When the sulfur vacancy in lisiguangite (BiCuPtS₃) (Wyckoff 4a (0.24, 0.13, 0.91), at the chemical potential limit that most favors the defect) is calculated with r2SCAN with HSE06 band edges (remark: further charges may be stable), the formation energy with Fermi level in mid gap is 1.45 eV. When silicon substituting for aluminum in CaAl₄S₇ (Pmn2₁, No. 31) (Wyckoff 4b, (x, y, z) = (0.12, 0.65, 0.22)) is calculated with r2SCAN with HSE06 band edges, the zero phonon line (hole capture at charge -1) is 3.03 eV, the relaxation energy (hole capture at charge -1) is 1.02 eV, the mean phonon energy (hole capture at charge -1) is 35 meV, the lower bound on the Huang Rhys factor (hole capture at charge -1) is 29.0, the classical barrier to nonradiative capture (hole capture at charge -1) is 0.99 eV and the emission peak if radiative (hole capture at charge -1) is 2.01 eV. We ran r2SCAN+rVV10 with HSE06 band edges on arsenic substituting for selenium in TeSe (P1, No. 1) (Wyckoff 1a (0.73, 0.77, 0.84), at the chemical potential limit that most favors the defect) (remark: further charges may be stable) and found that its formation energy with Fermi level at valence band top (charge +2) is 1.12 eV, its formation energy with Fermi level at valence band top (charge +1) is 0.76 eV and its formation energy with Fermi level at valence band top (charge -1) is 0.90 eV. We ran r2SCAN+rVV10 on RhI₃ (C2/m, No. 12) and found that its layer electron affinity is 4.34 eV, its layer thickness between outermost nuclei is 3.02 Å, its layer strain when freed is 0.0 %, its layer spacing in the crystal is 6.51 Å and its shortest contact between layers is 4.06 Å. When barium substituting for rubidium in hexagonal Rb₃Sb (P6₃/mmc, No. 194) (defect at 4f (1/3, 2/3, 0.58), optimal synthesis conditions for its formation) is calculated with r2SCAN+rVV10 with HSE06 band edges, the formation energy with Fermi level in mid gap is 0.00 eV. We ran r2SCAN on the (110) facet of Ti₆Pt₇Al₁₆ (Fm3̄m, No. 225) (Ti₂Pt₃Al₈-terminated, with Ti₂Al₂ beneath) and found that its work function is 4.54 eV. We ran r2SCAN+rVV10 on a self-localized hole in leiteite (ZnAs₂O₄) and found that its trapping energy is 0.39 eV, its level above valence band is 1.35 eV, its distortion energy is 0.96 eV and its hopping barrier is 0.20 eV. We ran r2SCAN+rVV10 on an electron trapped by its own lattice distortion in Cs₂LiScCl₆ (R3̄m, No. 166) and found that its trapping energy is 0.75 eV, its level below conduction band is 1.63 eV and its distortion energy is 0.88 eV.